rev-vdW-DF2 predicts that monoclinic NbAsP (space group Cm) has a volume of 17.3 Å³/atom.